DFT results

With hybrid DFT (HSE06), we obtain for BaBi2Ca3Sn2 (space group No. 69) (remark: doubtful: the cell and its end members may not have kept one structure) a ΔE_mix vs. P4/mmm Ca2SnBi and P4/mmm Ba2SnBi of 46.50 meV atom⁻¹.